Bis(2,4-dimethylpentadienyl)ruthenium adsorbed on amorphous SiO$_2$ with 4.1 OH/nm² (1.45 nm² cell) was studied in transition-state theory on r²SCAN+rVV10 (remark: not checked against measurements; one patch of a glass that a learned potential made; the slab has a lower form), where its Arrhenius activation energy for molecular desorption (250 °C) equals 1.15 eV, its log10 of the pre-exponential for desorption of the adsorbed molecule without reaction, in s⁻¹, at 250 °C equals 18.0, its log10[k$_{des}$,mol (s⁻¹)] at 150 °C equals 4.3, its log10[k$_{des}$,mol (s⁻¹)] at 250 °C equals 6.9, its log10[k$_{des}$,mol (s⁻¹)] at 350 °C equals 8.7 and its log10[k$_{des}$,mol (s⁻¹)] at 450 °C equals 9.9.

Within transition-state theory on optB88-vdW//r²SCAN+rVV10, tricarbonyl(trimethylenemethane)ruthenium adsorbed on a full inhibitor layer of methanesulfonic acid (bound by MeSO3H + NH2* → CH3SO3* + NH3; 3.4 per nm²), less one molecule per cell, on amorphous Si3N4 with 4.3 NH2 and 4.3 NH per nm² (1.16 nm² cell) (remark: not checked against measurements; one patch of a glass that a learned potential made; the slab has a lower form; with estimated vibrations) is found to have an Arrhenius activation energy for molecular desorption (250 °C) of 0.73 eV, a log10[k$_{des}$,mol (s⁻¹)] at 150 °C of 8.9, a log10[k$_{des}$,mol (s⁻¹)] at 250 °C of 10.5 and a log10[k$_{des}$,mol (s⁻¹)] at 350 °C of 11.7.